We ran HSE06 ΔSCF on a Zn atom (bonded to 3 O at 1.99 to 2.12 Å and 1 Zn at 2.48 Å; 2.0 Å from the defect's centre; 7.3 Å into the amorphous In3GaZn2O8 from the other interface) at an O vacancy (charge 0; 6.8 Å into the amorphous In3GaZn2O8 from the interface) in a stack of amorphous Al2O3 on amorphous In3GaZn2O8 (remark: atoms' shifts narrowly missed their lab check; one small model of the interface; includes a wider rearrangement of the stack; atoms move off their sites) and found that its XPS binding-energy shift of Zn 2p from the same atom's defect-free value is -0.68 eV. When a Zn atom (neighbours O at 1.97, 1.99, 2.01 and 2.13 Å; nearest metal Zn at 2.85 Å; 2.23 Å from the defect) at interstitial H (charge +1; as a hydroxyl; nearest metals Zn at 2.2 Å, In at 2.6 Å, In at 2.7 Å, In at 2.7 Å and In at 2.9 Å) in amorphous In-Zn oxide (In:Zn = 1:1) is calculated with LAK ΔSCF on r2SCAN geometries (remark: not checked against measurements; a learned potential made the glass; without the cell's charged background, about 0.2 eV higher per unit of positive charge), the core-electron binding energy shift ΔCEBE of Zn 2p from the Zn mean in the defect-free film is 0.38 eV.